DFT results

tetragonal NaCd2InS4(102) surface in I-42m; r2SCAN meta-GGA; surface energy 0.48 J/m2